DFT results

DFT-LDA run on Gd3ScO (Pm-3m) (remark: not the ground state) finished: theoretical energy gap = 0.00 eV
r²SCAN run on ordered Cd0.5Zn0.5S (R3m) finished: atomic volume = 22.4 Å3/atom
GGA-PBEsol run on WCoCuAl (P4mm) finished: resistivity ρ at 300 K = 17.0 μΩ-cm
r²SCAN run on ordered Sc0.5In0.5N (P2/m) finished: m_h* (harmonic average over directions) = 0.621 mₑ